- In4NPAs2 (P3m1): LDA density of states within about 0.2 eV of the Fermi level 0.102 states/eV per atom
- RhMo4 (R-3m): PBEsol density of states within about 0.2 eV of the Fermi level 1.051 states/eV per atom, shear modulus (Hill average) 98.82 GPa, Young's modulus (Hill average) 264.4 GPa, elastic constant C11 411.1 GPa, elastic constant C12 241.2 GPa, elastic constant C13 170.4 GPa